{"compound": "Ba5GeN2", "space_group": "Pbam", "method": "DFT-r2SCAN", "formation energy [eV atom⁻¹]": -0.57}
{"compound": "(110) beta-LiAsSe₂ surface", "method": "r2SCAN+rVV10", "γ_surf [J/m^2]": 0.31}